{"formula": "MgCd2SeSTe", "sg": "Cm", "xc": "PBE0", "remark": "doubtful: it includes the strain energy of another functional's geometry", "mixing energy relative to MgCd₂S₂Te and MgCd₂Se₂Te in the Imm2 structure [meV per atom]": 1.264}